DFT results

Crystal, Space group, Theory, Formation energy referenced to the P4/nmm phases of SrLiTeF and SrAgTeF [meV per atom]
Sr4Li3AgTe4F4, I-42m, DFT-r2SCAN, -3.748